First-principles data

Calculations on B4PAsSb2 [Amm2] (+1.5% biaxial strain in the (010) plane) with DFT (PBEsol) yield a mean atomic volume of 15.5 A^3/atom.